transition state of the gas-phase protolysis WH(NH2)Cp2 + NH3 → W(NH2)2Cp2 + H2, singlet pathway | ωB97X-D3(BJ) | H-H distance (forming bond): 1.01 Å | H-H Mayer bond order (forming bond): 0.45